LDA predicts that a neutral In interstitial in Ag9In2Ga (space group P4/mmm) (24-atom cell) (remark: doubtful) has a DOS near EF (about ±0.4 eV) of 0.270 states/eV per atom. r2SCAN+rVV10 predicts that a Fe_Mo center (site 3 of 3) in TaMo3Se8 (space group Pm, No. 6) (1 out of 6) has a substitutional energy of 1.9 eV. HSE06 predicts that InAl4PAs4 (space group Cm) has a unit cell dimension a of 13.41 Å, a cell parameter along the b axis of 4.041 Å, a c-axis length of 9.922 Å, a volumetric mass density of 3.928 g cm⁻³, an average distance from each atom to its closest neighbor of 2.442 Å and a β angle of the conventional unit cell of 119.5 °. PBEsol predicts that a neutral V_Ba center (site 2 of 2) in Ba2LaYSe4 (space group P2/m, No. 10) (periodic cell with 32 atoms) has a DOS near EF (about ±0.4 eV) of 0.360 states/eV per atom. r2SCAN gives Co4Ni (010) (space group Immm, No. 71) (film 5.2 angstroms in thickness) a work function of 4.5 eV. SevenNet-l3i5 (machine-learned potential) gives LaHfSbO6 (11-20) (space group P312, No. 149) (film 5.4 angstroms in thickness) a specific surface energy of 1.1 J/m². LDA predicts that ZrSnSe4 (space group Cmc21) has a calculated max. energy gap near EF of 0.364 eV and a calculated HOMO-LUMO gap of 0.364 eV. PBEsol gives the (0001) surface of In2Te (space group P-3m1) (22.1 Å film) a DOS near EF (about ±0.2 eV) of 0.327 states/eV per atom. r2SCAN gives Ta2VIr3Rh3Co3 (space group P-1, No. 2) a volume of 13 Å³/atom. HSE06 gives a neutral Mo_Te center (site 5 of 6) in WMo3Se2Te6 (space group Cm, No. 8) (periodic cell with 24 atoms) a calculated max. energy gap near EF of 0.462 eV and a calculated HOMO-LUMO gap of 0.000 eV. HSE06 predicts that Ba2SnBi2 (space group Immm, No. 71) (remark: doubtful: it includes the strain energy of another functional's geometry) has a formation energy per atom of -0.8 eV atom⁻¹. r2SCAN predicts that the (110) surface of zinc-blende AlAs (space group F-43m) (8.0 Å film) has an average distance from each atom to its closest neighbor of 2.429 Å, a distance between the top and bottom atomic planes of the slab of 6.476 Å and a shortest interatomic contact of 2.419 Å. HSE06 predicts that K2CdGeS4 (space group I-42m) (remark: doubtful) has a harmonic mean of the directional hole effective masses of 0.942 mₑ. r2SCAN gives a Ge_Sb center in Pd7SnSb2 (space group Fmmm, No. 69) (1 out of 6) a substitutional energy of -0.1 eV. GAM gives a neutral Ni vacancy in a sheet of NiTeS (36-atom cell) (remark: doubtful) a work function of 4.2 eV. r2SCAN+rVV10 predicts that a neutral H_i center in Ti2WMoS8 (space group Imm2, No. 44) (pure-element reservoirs, 24-atom supercell) (remark: doubtful: it includes the strain energy of another functional's geometry) has a defect formation energy of 0.1 eV. LDA predicts that an O_C center in Mo2Ga2C (space group P63/mmc, No. 194) (12.5% O substitution) has a DOS near EF (about ±0.4 eV) of 0.439 states/eV per atom. r2SCAN gives a (100) film of Zr4N5 (about 11 Å thick) a DOS near EF (about ±0.2 eV) of 0.154 states/eV per atom. PBEsol gives CuBO2 (110) (space group I-42d, No. 122) (film 6.1 angstroms in thickness) an electron affinity (EA) of 3.6 eV. HSE06 predicts that a Te_Se center (site 3 of 3) in Mg4Zn4S5Se3 (space group P3m1, No. 156) (1 out of 9) has a calculated max. energy gap near EF of 2.570 eV and a calculated HOMO-LUMO gap of 2.570 eV. HSEsol gives Ti6C2O (001) (space group P42/mnm, No. 136) (film 18.3 angstroms in thickness) (remark: doubtful: it includes the strain energy of another functional's geometry) a specific surface energy of 3.6 J/m². r2SCAN+rVV10 gives a neutral Vac_Ni center in SrVNiAs2 (space group I-4m2, No. 119) (pure-element reservoirs, 25-atom supercell) (remark: doubtful: it includes the strain energy of another functional's geometry) a defect formation energy of 1.1 eV. LDA gives a 2D sheet of ordered SnS0.5Se0.5 (space group Pmc21, No. 26) (3L) (remark: doubtful) an electron affinity (EA) of 4.0 eV. PBEsol predicts that a Ta_Zr center (14-fold site) in Zr3Pt5 (space group P4/mmm, No. 123) (1 out of 12) has a DOS near EF (about ±0.4 eV) of 0.476 states/eV per atom. HSE06 gives CuHg2AlS4 (space group I-4, No. 82) (remark: doubtful: the differences between the cells may be largely numerical noise or rounding) a bulk elastic modulus of 63 GPa. HSE06 gives KNaMoO2F4 (100) (space group P4/nmm, No. 129) (film 9.0 angstroms in thickness) an average distance from each atom to its closest neighbor of 1.988 Å, a distance between the top and bottom atomic planes of the slab of 8.932 Å and a shortest interatomic contact of 1.733 Å. sX-LDA gives a sheet of Pd3V2S8 (space group P-3m1) (3 layers) an electron affinity (EA) of 5.5 eV. r2SCAN gives a Pb_Sn center in Sr3Ru4Sn4 (space group I-43m, No. 217) (12.5% Pb substitution) a DOS near EF (about ±0.4 eV) of 0.655 states/eV per atom. r2SCAN predicts that Mg3La3PdAu2 (10-10) (space group P-62m, No. 189) (film 20.1 angstroms in thickness) has a work function of 2.9 eV. HSE06 gives Ag2CuAl2 (space group R-3m, No. 166) a DOS near EF (about ±0.4 eV) of 0.253 states/eV per atom. r2SCAN predicts that a P_Ge center (site 2 of 9) in Ge9Si5 (space group Cm, No. 8) (1 out of 27) has a substitutional energy of 0.7 eV. HSE06 predicts that Ga3BN2P2 (space group P3m1, No. 156) has a DOS near EF (about ±0.4 eV) of 0.033 states/eV per atom.